* Zr3Ni4Ge4 (Immm): DFT (PBEsol) density of states within about 0.4 eV of the Fermi level 0.440 states/eV per atom
* InSnSb (P3m1), Ga_{Sn}, dopant: Ga, 25%: LAK density of states within about 0.4 eV of the Fermi level 0.344 states/eV per atom
* Si8CGe7 (Pm), Ga substituting for Si (site 4 of 8), 6.25% Ga: GFN1-xTB (tight binding) density of states within about 0.4 eV of the Fermi level 0.252 states/eV per atom
* LaNi2Ag3 (P6/mmm): vdW-DF2 density of states within about 0.4 eV of the Fermi level 0.499 states/eV per atom
* TiCrAlC (P-6m2): DFT (PBEsol) density of states within about 0.4 eV of the Fermi level 0.693 states/eV per atom
* Ba2Au4Ga3Sn (P-4m2), neutral Ba vacancy, 30-atom cell: HISS density of states within about 0.4 eV of the Fermi level 0.358 states/eV per atom
* Y8SnSb3Te4 (R-3m), Lu_{Y} (next to 2 Sb, 1 Sn and 3 Te), dopant: Lu, 6.25%: optB88-vdW density of states within about 0.4 eV of the Fermi level 0.352 states/eV per atom
* PtPdTe3Se, neutral Te vacancy (site 1 of 3) in a sheet, 24-atom cell: vdW-DF-C09 density of states within about 0.4 eV of the Fermi level 0.498 states/eV per atom
* HfSi2 (hafnium disilicide) (C2/c), In_{Hf}, sublattice concentration 1/10: optB86b-vdW density of states within about 0.4 eV of the Fermi level 0.288 states/eV per atom
* Ge6Si5C (Pm), P_{Si} (site 2 of 5), sublattice concentration 1/10: r2SCAN meta-GGA density of states within about 0.4 eV of the Fermi level 0.141 states/eV per atom
* Sr4BiTe3 (Pm-3m): HSE06 hybrid DFT density of states within about 0.4 eV of the Fermi level 0.466 states/eV per atom
* SrAu2Al2 (P4/nmm), neutral Al_{Au} (5-fold site), 40-site supercell: r²SCAN+SOC density of states within about 0.4 eV of the Fermi level 0.420 states/eV per atom
* Mg2Au2Ag (P4/mbm): vdW-DF2 (remark: doubtful) density of states within about 0.4 eV of the Fermi level 0.328 states/eV per atom
* HfCoGe2 (P4/nmm): rev-vdW-DF2 density of states within about 0.4 eV of the Fermi level 0.536 states/eV per atom
* Ti2C (dititanium carbide) (Pnma): DFT-LDA density of states within about 0.4 eV of the Fermi level 0.728 states/eV per atom
* Ca2YAu3 (Cmmm), neutral Va_{Ca}, 24-site supercell: MS-B86bl density of states within about 0.4 eV of the Fermi level 0.642 states/eV per atom
* 6R-TaSe2 (R3m), Pb substituting for Ta (site 2 of 2), 1 in 8: r2SCAN meta-GGA density of states within about 0.4 eV of the Fermi level 0.472 states/eV per atom
* ScGe2 (scandium digermanide) (C2/c), Si_{Ge} (site 2 of 3), sublattice concentration 1/32: HSE06 hybrid DFT density of states within about 0.4 eV of the Fermi level 0.321 states/eV per atom
* Si8C7Ge (Pmm2): r²SCAN+D3(BJ)-ATM density of states within about 0.4 eV of the Fermi level 0.062 states/eV per atom
* ordered LaGa0.5Al2.5 (Amm2), Si_{Ga}, sublattice concentration 1/4: AM05 density of states within about 0.4 eV of the Fermi level 0.331 states/eV per atom
* La2GaSb4 (P-4m2), neutral B_{i}, 28-site supercell: r2SCAN meta-GGA density of states within about 0.4 eV of the Fermi level 0.365 states/eV per atom
* Pd4BiSe (C2/m): DFT (PBEsol) density of states within about 0.4 eV of the Fermi level 0.490 states/eV per atom
* ordered Hf0.5Ti1.5Ga (Pmc21): HSE06 hybrid DFT density of states within about 0.4 eV of the Fermi level 0.627 states/eV per atom
* L12 Pd3Fe: TM density of states within about 0.4 eV of the Fermi level 0.897 states/eV per atom, spin polarisation near the Fermi level -49.12 %, largest spin moment on one atom 3.303 μB; vs observed: ordered moment 3.1 μB (ordered, for Fe)